DFT results

crystal	symmetry	method	remark	formation energy per atom [eV atom⁻¹]
SnGeSi2O8	P1	r2SCAN	doubtful: it includes the strain energy of another functional's geometry	-2.31
In2Al5	C2/m	PET-OMat-S (machine-learned potential)	-	0.09